{"formula": "SrRhGa11", "sg": "C2/m", "xc": "r2SCAN", "hyperbolic bandwidth [eV]": 0.00, "average interband contribution to Im(ε) in the 800–2500 nm range": 78}
{"formula": "Nb2O6SrTi2", "sg": "P4/mmm", "xc": "r2SCAN+U", "hyperbolic bandwidth [eV]": 0.33, "average interband contribution to Im(ε) in the 800–2500 nm range": 9.7}
{"formula": "Ag2BaInZn", "sg": "Imm2", "xc": "r2SCAN", "hyperbolic bandwidth [eV]": 0.00, "average interband contribution to Im(ε) in the 800–2500 nm range": 37}
{"formula": "Y2Ni4InSi3", "sg": "P-4m2", "xc": "r2SCAN", "hyperbolic bandwidth [eV]": 0.00, "average interband contribution to Im(ε) in the 800–2500 nm range": 26}